ωB97M-V//ωB97X-D3(BJ) run on the gas-phase ion-pair formation e⁻ + GeCl3(dmae) → GeCl3⁻ + dmae⁺ (rearranged) + e⁻, dmae: 2-dimethylaminoethoxo (remark: not checked against measurements) finished: 0 K thermochemical threshold energy = 4.74 eV
B2GP-PLYP-D3(BJ)//ωB97X-D3(BJ) run on the gas-phase dissociative electron attachment e⁻ + SnBr4 → SnBr3 + Br⁻ (remark: not checked against measurements) finished: 0 K thermochemical threshold energy = -0.31 eV
CCSD(T)//ωB97X-D3(BJ) run on dissociative ionization of gas-phase HfF2(OH)2 by electron impact to give HfF(OH)2⁺ + F + 2e⁻ (remark: not checked against measurements) finished: 0 K thermochemical threshold energy = 13.87 eV
PBE0-D3(BJ)//ωB97X-D3(BJ) run on dissociative electron ionisation of isolated CF3CH2OH (products: CF3CH2, OH⁺, 2 e⁻), parent molecule: 2,2,2-trifluoroethanol finished: 0 K thermochemical threshold energy = 16.87 eV
ωB97M-V//ωB97X-D3(BJ) run on loss of O⁻ from POF on gas-phase electron attachment to leave neutral PF (remark: not checked against measurements) finished: 0 K thermochemical threshold energy = 5.68 eV
r2SCAN-D4//ωB97X-D3(BJ) run on gas-phase dissociative ionization e⁻ + AlCl(NEtMe) → Al(NEtMe)⁺ + Cl + 2 e⁻ (remark: not checked against measurements) finished: 0 K thermochemical threshold energy = 11.25 eV
ωB97M-V//ωB97X-D3(BJ) run on loss of F⁻ from CFCl2I on gas-phase electron attachment to leave neutral CCl2I (remark: not checked against measurements) finished: 0 K thermochemical threshold energy = 1.12 eV
r2SCAN-D4//ωB97X-D3(BJ) run on electron-impact fragmentation of MnI3 gas into the cation MnI2⁺ and the atomic anion I⁻ (remark: not checked against measurements) finished: 0 K thermochemical threshold energy = 7.32 eV